MnWO4(SeO3) (P-3) by r²SCAN+U+rVV10 => net magnetic moment 0.00 μB per atom
Ba3LaMo3O12 (R3c, #161) by r²SCAN+U (remark: the magnetic order is undecided) => net magnetic moment 0.00 μB per atom
Zn3VO5 (Cmcm, #63) by r²SCAN+U (remark: the magnetic order is undecided) => net magnetic moment 0.16 μB per atom
Mg2Sc3ZrON5 (Pm) by r²SCAN => net magnetic moment 0.00 μB per atom
ZnNbF6 (Pnma, #62) by r²SCAN+rVV10 (remark: the magnetic order is undecided) => net magnetic moment 0.00 μB per atom
CaZn2O3 (R-3m, #166) by r²SCAN => net magnetic moment 0.00 μB per atom
Au4PCl (I41/amd, #141) by r²SCAN+rVV10 => net magnetic moment 0.00 μB per atom
BiScO2 (P-1, #2) by r²SCAN+rVV10 => net magnetic moment 0.00 μB per atom
Ag2OF (Pmma) by r²SCAN => net magnetic moment 0.00 μB per atom
SrZn2AsP (P2/m) by r²SCAN => net magnetic moment 0.00 μB per atom
InSe (indium monoselenide) (I4/mcm, #140) by r²SCAN+rVV10 => net magnetic moment 0.00 μB per atom
TcRu3 (P-6m2, #187) by r²SCAN => net magnetic moment 0.00 μB per atom
Ca2Ag2SiO5 (C2, #5) by r²SCAN => net magnetic moment 0.00 μB per atom
Y2CoVN4 (P21/c, #14) by r²SCAN => net magnetic moment 0.25 μB per atom
NiGaSbS4 (P4122, #91) by r²SCAN+rVV10 => net magnetic moment 0.00 μB per atom
FeInHf2O6 (Pca21, #29) by r²SCAN+U => net magnetic moment 0.00 μB per atom